DFT results

r2SCAN+rVV10 gives the (010) 180° DW in polar Pca21-phase HfO2 (with the tetragonal pattern kept and the polar layers in register, strained across the polar axis by 0% along a and -1.5% along b) an average hafnium bond length within a domain of 2.137 Å, a Hf mean bond length (domain wall) of 2.154 Å and a ⟨d(Hf)⟩, saddle point of wall motion of 2.220 Å.

r2SCAN+rVV10 gives the (100) 180° DW in polar Pca21-phase Hf0.5Zr0.5O2 (with the tetragonal pattern reversed and the polar layers in register, cations ordered in planes that alternate along c, at -1% biaxial strain across the polar axis) an average hafnium bond length within a domain of 2.135 Å, an average zirconium bond length within a domain of 2.150 Å, a Hf mean bond length (domain wall) of 2.145 Å, a Zr mean bond length (domain wall) of 2.163 Å, a ⟨d(Hf)⟩, saddle point of wall motion of 2.126 Å and a ⟨d(Zr)⟩, saddle point of wall motion of 2.162 Å.